PbMg2SeTe2 in P3m1, at 2 GPa / PBEsol / electron effective mass: 0.67 m_e
aluminium nitride in F4̄3m, cubic / vdW-DF-cx / electron effective mass: 0.37 m_e
Bi₂Si₂O₇ in C2/m, monoclinic, under biaxial strain of +1% in the (001) plane, other dimensions fixed / HSE06 / electron effective mass: 0.75 m_e
C₄H₉NO₄Se in Pc, monoclinic, P = 1 GPa / r²SCAN+D3(BJ) (remark: doubtful) / electron effective mass: 2.83 m_e
RbNa₂TcO₄ in I4̄, tetragonal / PBEsol / electron effective mass: 2.75 m_e
dinitrogen monoxide in Pnma, orthorhombic / LDA (remark: doubtful) / electron effective mass: 2.20 m_e
SrGeS₂ in P4/mmm, tetragonal / r²SCAN / electron effective mass: 0.17 m_e
Tl₂Al₃P₃S₃ in Pmm2, orthorhombic / PBEsol / electron effective mass: 0.19 m_e